Relaxed structures from a DFT study of O on As's site at the Al core of the 30° Shockley partial in AlAs (F-43m)

They can include metastable forms and reference structures, such as a clean host or a free molecule. Learned potentials proposed many of the starting structures, and made any amorphous part.

The defect in the dipole's cell (Al288As287O, charge +1), relaxed in r2SCAN:
576
Lattice="21.4726 -19.6914 0.9582 20.3661 19.6914 -0.876 0 0 16.0645" pbc="T T T"
As 12.532 9.422 -0.387
Al 28.755 10.235 -0.309
As 24.18 6.137 -0.156
As 17.334 6.293 -0.197
Al 26.496 6.939 -0.217
As 26.444 9.397 -0.224
Al 14.862 10.247 -0.247
As 14.869 12.698 -0.245
Al 24.082 13.414 -0.168
As 21.944 2.879 -0.081
Al 24.262 3.68 -0.106
Al 17.348 3.784 -0.132
As 21.738 12.525 -0.134
Al 17.196 13.488 -0.136
As 17.282 15.945 -0.068
As 24.137 15.894 -0.098
Al 22.064 0.414 0.033
Al 15.258 0.46 0.039
Al 19.628 7.321 -0.02
Al 21.524 10.019 -0.021
Al 19.611 16.795 -0.039
As 13.011 -0.432 0.124
Al 26.906 -2.86 0.222
Al 13.021 -2.905 0.279
O 19.803 9.213 0.302
As 31.689 -3.595 0.364
Al 10.741 -6.304 0.466
Al 31.666 -6.077 0.464
As 10.783 -3.89 0.47
As 8.394 -7.015 0.597
Al 6.076 -2.932 0.712
Al 34.041 -2.816 0.82
As 6.145 -0.451 0.848
Al 3.914 0.439 0.958
As 41.282 -0.435 1.063
Al 38.982 0.403 1.129
As 34.21 -0.376 1.223
As 4.24 2.883 1.207
Al 6.6 3.688 1.272
As 6.66 6.149 1.37
Al 34.548 3.747 1.478
As 34.586 6.197 1.515
Al 9.005 6.94 1.549
As 32.239 3.022 1.64
Al 18.645 10.025 1.613
Al 11.358 10.269 1.597
As 11.452 2.828 1.662
As 13.724 6.149 1.702
Al 29.955 7.006 1.664
As 16.192 9.413 1.673
As 29.926 9.453 1.68
As 9.601 -0.612 1.752
Al 13.776 3.69 1.784
Al 27.726 3.68 1.837
As 27.663 6.142 1.782
Al 16.053 6.964 1.78
Al 25.287 10.214 1.783
As 18.426 12.531 1.77
As 25.281 12.664 1.819
As 30.079 -0.427 1.921
As 18.463 2.886 1.895
As 25.421 2.859 1.905
Al 20.774 3.702 1.905
As 20.719 6.175 1.869
Al 23.05 6.931 1.881
As 22.965 9.381 1.853
Al 20.686 13.494 1.866
Al 23.06 16.789 1.934
As 23.251 -0.411 2.041
Al 25.561 0.402 2.008
As 20.742 15.95 1.956
As 16.307 -0.401 2.099
Al 11.79 0.411 2.053
Al 18.609 0.423 2.053
As 18.763 -16.825 2.208
Al 21.077 -15.991 2.169
As 21.145 -13.53 2.247
Al 21.136 -6.146 2.249
As 21.076 -3.686 2.179
Al 16.438 -2.863 2.208
Al 23.393 -2.869 2.183
Al 16.528 -12.691 2.308
Al 23.467 -12.708 2.254
As 16.528 -10.235 2.333
As 23.492 -10.246 2.281
Al 18.842 -9.421 2.285
Al 25.818 -9.428 2.322
As 18.819 -6.962 2.267
As 25.809 -6.967 2.293
Al 14.177 -6.162 2.35
As 14.138 -3.699 2.306
As 28.095 -3.687 2.269
Al 30.417 -2.828 2.301
Al 32.212 0.67 2.305
Al 28.137 -6.144 2.361
Al 9.56 -3.014 2.393
As 30.507 -10.274 2.459
Al 11.887 -9.452 2.467
As 11.875 -7.002 2.497
As 32.84 -6.944 2.5
Al 7.228 -6.21 2.612
Al 35.178 -6.153 2.716
As 7.248 -3.76 2.668
Al 7.5 0.41 2.731
As 35.241 -3.698 2.805
Al 37.597 -2.898 2.904
As 2.845 -0.436 2.971
Al 0.555 0.411 3.031
As 37.82 -0.444 3.112
Al 35.518 0.369 3.212
As 7.825 2.823 3.263
As 35.668 2.851 3.445
Al 33.432 6.994 3.544
Al 10.195 3.597 3.602
As 10.195 6.082 3.584
As 12.582 9.424 3.598
Al 31.145 3.824 3.682
As 31.101 6.258 3.67
Al 12.525 6.948 3.685
Al 14.942 10.232 3.689
Al 28.766 10.243 3.702
As 14.947 2.861 3.833
As 28.888 2.86 3.834
As 17.224 6.138 3.809
Al 26.513 6.954 3.799
As 19.553 9.381 3.804
As 26.452 9.411 3.785
As 14.891 12.689 3.754
Al 17.241 13.433 3.799
Al 24.161 13.505 3.848
As 21.944 2.876 3.925
Al 17.277 3.68 3.889
Al 24.262 3.667 3.911
As 24.208 6.123 3.876
Al 19.56 6.93 3.89
Al 21.863 10.211 3.881
As 21.848 12.674 3.867
As 17.279 15.911 3.924
As 24.219 15.968 3.915
Al 22.09 0.414 4.037
Al 28.99 0.382 3.967
Al 19.591 16.791 3.972
As 19.792 -0.41 4.053
As 26.685 -0.419 4.051
Al 15.084 0.411 4.077
As 22.226 -16.818 4.17
Al 17.603 -15.997 4.23
Al 24.555 -15.984 4.179
As 17.605 -3.692 4.212
As 24.57 -3.691 4.214
Al 19.911 -2.869 4.179
Al 26.893 -2.867 4.246
As 12.746 -0.425 4.189
As 17.669 -13.531 4.301
As 24.631 -13.523 4.264
Al 19.984 -12.707 4.262
Al 26.963 -12.705 4.326
As 19.999 -10.244 4.291
As 27.001 -10.239 4.342
Al 22.32 -9.425 4.285
As 15.35 -6.973 4.341
As 22.303 -6.965 4.265
Al 17.659 -6.15 4.277
Al 24.627 -6.15 4.288
Al 12.954 -2.882 4.299
As 13.063 -10.253 4.444
Al 15.37 -9.428 4.353
Al 29.337 -9.42 4.441
As 29.345 -6.944 4.391
As 31.705 -3.585 4.374
Al 10.682 -6.149 4.488
Al 31.673 -6.073 4.474
As 10.64 -3.656 4.499
As 8.383 -6.995 4.608
Al 6.175 -2.9 4.723
Al 34.082 -2.848 4.818
As 6.439 -0.435 4.815
Al 4.098 0.41 4.94
Al 32.281 0.669 4.894
As 41.216 -0.436 5.09
Al 38.922 0.409 5.159
As 4.271 2.868 5.212
As 34.421 -0.445 5.256
Al 6.619 3.678 5.268
As 6.671 6.143 5.372
Al 34.57 3.751 5.479
As 34.593 6.201 5.535
Al 9.011 6.941 5.553
Al 11.38 10.272 5.583
As 11.397 2.791 5.704
As 32.281 2.999 5.661
As 13.7 6.122 5.723
Al 29.951 7.016 5.697
As 16.032 9.401 5.745
As 29.923 9.46 5.702
Al 13.739 3.655 5.809
Al 27.715 3.685 5.828
As 27.661 6.146 5.801
Al 16.035 6.939 5.796
Al 18.35 10.223 5.788
Al 25.317 10.213 5.818
As 18.379 12.675 5.84
As 25.294 12.666 5.842
As 18.463 2.861 5.909
As 25.412 2.857 5.924
Al 20.783 3.665 5.937
As 20.722 6.12 5.898
Al 23.037 6.937 5.877
As 23.008 9.394 5.879
Al 20.699 13.506 5.877
Al 23.068 16.809 5.935
As 30.275 -0.36 5.964
Al 18.62 0.406 6.039
Al 25.527 0.399 6.043
As 20.75 15.964 5.96
As 16.323 -0.421 6.054
As 23.225 -0.416 6.071
As 18.749 -16.821 6.223
Al 21.067 -15.987 6.185
As 21.071 -3.689 6.202
Al 16.435 -2.878 6.208
Al 23.387 -2.871 6.204
As 21.142 -13.526 6.262
Al 16.532 -12.688 6.325
Al 23.464 -12.698 6.27
As 23.493 -10.237 6.296
Al 18.842 -9.42 6.305
Al 25.822 -9.419 6.338
As 18.816 -6.962 6.29
As 25.817 -6.955 6.311
Al 14.179 -6.173 6.35
Al 21.133 -6.147 6.269
As 14.136 -3.714 6.284
As 28.12 -3.664 6.282
Al 30.448 -2.79 6.312
Al 11.656 0.391 6.271
As 16.527 -10.231 6.356
As 11.875 -7.009 6.443
Al 28.148 -6.128 6.374
As 30.524 -10.273 6.46
Al 11.885 -9.457 6.451
As 32.849 -6.943 6.508
Al 7.235 -6.217 6.645
Al 9.536 -3.012 6.633
Al 35.191 -6.159 6.723
As 7.231 -3.771 6.724
As 35.234 -3.701 6.838
Al 37.59 -2.903 6.904
As 2.875 -0.417 6.917
Al 0.575 0.417 6.996
Al 7.369 0.441 6.958
As 37.774 -0.44 7.159
As 9.54 -0.605 7.256
Al 35.474 0.427 7.297
As 7.782 2.861 7.302
As 35.67 2.886 7.473
Al 10.165 3.611 7.633
As 10.175 6.09 7.603
Al 33.425 7.004 7.56
As 12.515 9.42 7.632
Al 31.121 3.761 7.673
As 31.109 6.214 7.68
Al 12.506 6.945 7.699
Al 14.844 10.235 7.732
Al 28.767 10.234 7.732
As 14.965 2.859 7.843
As 28.852 2.887 7.843
As 17.217 6.139 7.824
Al 26.502 6.944 7.82
As 19.523 9.402 7.802
As 26.463 9.401 7.82
As 14.878 12.694 7.779
Al 17.206 13.514 7.839
Al 29.025 0.437 7.919
Al 17.284 3.682 7.896
Al 24.258 3.671 7.931
As 24.189 6.129 7.886
Al 19.539 6.944 7.882
Al 21.84 10.227 7.873
As 21.838 12.682 7.885
Al 24.153 13.501 7.859
As 17.28 15.967 7.95
As 24.172 15.958 7.932
As 26.723 -0.408 8.042
As 21.944 2.857 7.962
Al 19.611 16.806 7.982
As 19.755 -0.414 8.082
Al 15.236 0.414 8.07
Al 22.065 0.4 8.072
As 22.232 -16.815 8.176
Al 24.563 -15.985 8.182
As 17.584 -3.689 8.232
As 24.576 -3.679 8.232
Al 19.896 -2.871 8.198
As 12.992 -0.461 8.157
Al 17.61 -15.989 8.252
As 17.673 -13.526 8.319
As 24.635 -13.524 8.27
Al 19.987 -12.704 8.281
Al 26.971 -12.716 8.334
As 20.005 -10.242 8.307
Al 22.325 -9.422 8.303
As 22.308 -6.961 8.282
Al 17.646 -6.149 8.296
Al 24.631 -6.141 8.305
Al 13.013 -2.926 8.312
Al 26.904 -2.859 8.256
As 27.006 -10.247 8.35
Al 15.355 -9.426 8.373
Al 29.341 -9.425 8.445
As 15.331 -6.967 8.363
As 29.345 -6.949 8.403
As 31.694 -3.595 8.391
As 13.036 -10.231 8.465
Al 10.741 -6.31 8.5
Al 31.673 -6.079 8.484
As 10.776 -3.898 8.503
As 8.398 -7.015 8.63
Al 6.104 -2.899 8.743
Al 34.049 -2.817 8.841
As 6.152 -0.426 8.882
Al 3.913 0.445 8.989
As 41.284 -0.426 9.093
Al 38.982 0.404 9.149
As 4.239 2.888 9.239
As 34.213 -0.376 9.25
Al 6.599 3.688 9.305
As 6.658 6.149 9.403
Al 34.548 3.747 9.508
As 34.587 6.197 9.547
Al 9.003 6.937 9.58
Al 11.334 10.273 9.609
As 11.44 2.82 9.695
As 32.239 3.021 9.671
As 13.704 6.139 9.733
Al 29.952 7.009 9.703
As 29.916 9.455 9.733
As 9.597 -0.615 9.788
Al 13.762 3.678 9.814
As 27.658 6.147 9.824
Al 16.03 6.952 9.806
As 16.011 9.415 9.76
Al 18.329 10.242 9.768
Al 25.303 10.216 9.835
As 18.456 2.864 9.927
As 25.415 2.864 9.947
Al 27.722 3.684 9.875
As 20.704 6.141 9.908
Al 23.026 6.946 9.89
As 22.984 9.404 9.887
As 18.363 12.695 9.856
As 25.296 12.672 9.851
Al 20.689 13.516 9.892
As 30.08 -0.428 9.952
Al 25.558 0.406 10.047
Al 20.774 3.681 9.957
As 20.742 15.97 9.986
Al 23.063 16.805 9.966
As 16.302 -0.413 10.134
As 23.244 -0.399 10.093
Al 11.786 0.404 10.085
Al 18.605 0.41 10.088
As 18.762 -16.824 10.236
Al 21.076 -15.989 10.199
As 21.075 -3.684 10.215
Al 16.434 -2.872 10.243
Al 23.39 -2.86 10.224
As 21.147 -13.528 10.278
Al 16.528 -12.691 10.341
Al 23.469 -12.707 10.285
As 23.495 -10.245 10.311
Al 18.843 -9.42 10.318
As 18.819 -6.961 10.301
As 25.812 -6.967 10.324
Al 21.136 -6.144 10.283
As 14.135 -3.707 10.342
As 28.098 -3.688 10.301
Al 30.421 -2.83 10.33
Al 32.214 0.668 10.333
As 16.528 -10.234 10.366
Al 25.824 -9.428 10.35
Al 14.175 -6.168 10.385
Al 28.14 -6.146 10.389
Al 9.563 -3.016 10.429
As 30.492 -10.276 10.487
Al 11.88 -9.454 10.509
As 11.872 -7.004 10.534
As 32.835 -6.942 10.527
Al 7.239 -6.206 10.649
Al 35.172 -6.148 10.726
As 7.252 -3.756 10.701
As 35.239 -3.694 10.832
Al 7.503 0.416 10.769
Al 37.589 -2.881 10.919
As 2.845 -0.425 11.006
As 37.822 -0.432 11.139
Al 0.553 0.416 11.065
Al 35.518 0.373 11.241
As 7.822 2.825 11.3
As 35.668 2.853 11.477
Al 10.192 3.593 11.639
As 10.187 6.077 11.621
Al 33.433 6.994 11.577
As 12.484 9.414 11.649
Al 31.146 3.823 11.713
As 31.102 6.257 11.704
Al 12.515 6.938 11.721
Al 14.792 10.252 11.719
As 17.205 6.134 11.834
Al 26.496 6.963 11.836
As 19.528 9.397 11.788
Al 28.741 10.243 11.757
As 14.853 12.709 11.796
Al 17.174 13.541 11.837
As 14.942 2.861 11.865
As 28.889 2.859 11.866
Al 17.273 3.673 11.914
Al 24.251 3.684 11.947
As 24.184 6.143 11.898
Al 19.524 6.931 11.91
As 26.412 9.418 11.864
Al 21.849 10.243 11.899
As 21.845 12.692 11.892
Al 24.167 13.511 11.871
As 24.216 15.972 11.947
Al 28.993 0.381 11.999
As 21.926 2.916 12.003
As 17.257 15.983 11.98
Al 19.597 16.795 12.009
As 19.791 -0.402 12.094
As 26.688 -0.42 12.084
Al 15.082 0.411 12.109
Al 22.082 0.441 12.091
As 22.224 -16.815 12.203
Al 24.554 -15.984 12.213
As 17.606 -3.687 12.248
As 24.572 -3.691 12.247
Al 19.912 -2.863 12.215
As 12.745 -0.427 12.222
Al 17.604 -15.999 12.261
As 17.671 -13.533 12.333
As 24.63 -13.524 12.297
Al 19.985 -12.708 12.294
As 20.002 -10.244 12.322
Al 22.323 -9.426 12.316
As 22.305 -6.965 12.298
Al 24.629 -6.15 12.32
Al 17.66 -6.147 12.312
Al 12.952 -2.883 12.334
Al 26.896 -2.867 12.278
Al 26.963 -12.707 12.36
As 26.999 -10.241 12.375
Al 15.372 -9.428 12.387
As 15.351 -6.972 12.377
As 29.344 -6.945 12.423
As 31.706 -3.586 12.406
As 13.065 -10.254 12.479
Al 29.333 -9.421 12.476
Al 10.679 -6.152 12.526
Al 31.671 -6.073 12.505
As 10.638 -3.659 12.536
As 8.378 -6.996 12.65
Al 6.175 -2.9 12.755
Al 34.082 -2.847 12.85
As 6.439 -0.436 12.848
Al 32.285 0.667 12.922
Al 4.097 0.408 12.978
As 41.218 -0.434 13.128
Al 38.921 0.405 13.196
As 4.269 2.866 13.247
As 34.426 -0.444 13.287
Al 6.616 3.674 13.306
As 6.667 6.14 13.408
Al 18.07 10.421 13.376
Al 34.571 3.752 13.511
As 34.595 6.201 13.566
Al 9.007 6.938 13.592
Al 11.347 10.275 13.649
As 11.407 2.797 13.74
As 32.283 2.996 13.691
Al 29.949 7.015 13.728
As 29.924 9.459 13.737
Al 13.752 3.665 13.848
As 13.712 6.132 13.763
As 27.656 6.146 13.829
Al 16.055 6.932 13.836
As 15.942 9.401 13.768
As 18.468 2.897 13.945
Al 27.716 3.685 13.858
Al 23.016 6.955 13.898
Al 25.211 10.206 13.891
As 18.36 12.735 13.881
As 25.263 12.655 13.879
Al 20.719 13.488 13.918
As 30.279 -0.362 13.995
As 25.412 2.862 13.952
Al 20.757 3.768 14.01
As 20.661 6.279 14.003
As 22.839 9.4 13.984
As 20.746 15.946 14.001
Al 23.065 16.795 13.974
As 16.329 -0.402 14.089
As 23.227 -0.411 14.106
Al 18.625 0.431 14.077
Al 25.528 0.404 14.074
Al 21.065 -15.989 14.22
As 21.073 -3.686 14.236
Al 16.439 -2.864 14.243
Al 23.388 -2.869 14.236
As 18.748 -16.824 14.257
As 21.141 -13.527 14.296
Al 23.463 -12.7 14.304
As 23.493 -10.239 14.329
Al 18.845 -9.42 14.337
As 18.819 -6.96 14.322
As 25.818 -6.958 14.342
Al 21.135 -6.146 14.301
As 14.141 -3.706 14.318
As 28.122 -3.666 14.314
Al 30.449 -2.792 14.345
Al 11.66 0.396 14.304
Al 16.535 -12.689 14.357
As 16.531 -10.232 14.388
Al 25.821 -9.421 14.372
Al 14.182 -6.166 14.384
Al 28.148 -6.13 14.408
As 30.502 -10.276 14.508
Al 11.887 -9.455 14.484
As 11.878 -7.007 14.478
As 32.832 -6.942 14.55
Al 7.216 -6.228 14.683
Al 9.53 -3.016 14.669
Al 35.167 -6.149 14.769
As 7.22 -3.781 14.758
As 35.224 -3.695 14.88
Al 37.575 -2.888 14.97
As 2.874 -0.429 14.954
Al 0.576 0.413 15.035
Al 7.367 0.432 14.995
As 37.771 -0.432 15.206
As 9.543 -0.608 15.285
Al 35.469 0.43 15.335
As 7.783 2.854 15.338
As 35.668 2.888 15.506
As 10.181 6.092 15.637
Al 33.427 7.003 15.59
Al 10.169 3.612 15.668
Al 31.124 3.759 15.703
As 31.112 6.21 15.707
Al 12.514 6.946 15.742
Al 29.028 0.435 15.948
As 15.019 2.924 15.88
As 28.855 2.885 15.87
As 19.757 -0.404 16.113
As 26.727 -0.41 16.069
As 22.232 -16.818 16.21
Al 24.562 -15.987 16.217
Al 19.898 -2.865 16.229
Al 17.61 -15.992 16.286
As 24.633 -13.526 16.304
Al 19.986 -12.705 16.314
As 20.005 -10.243 16.34
Al 22.324 -9.424 16.335
As 22.309 -6.963 16.313
Al 17.648 -6.145 16.328
Al 24.632 -6.145 16.335
As 17.588 -3.683 16.263
As 24.58 -3.685 16.259
As 17.673 -13.528 16.353
Al 26.968 -12.717 16.37
As 26.999 -10.249 16.389
Al 15.36 -9.424 16.402
As 15.335 -6.964 16.394
As 29.34 -6.95 16.441
As 13.043 -10.231 16.493
Al 29.332 -9.425 16.493
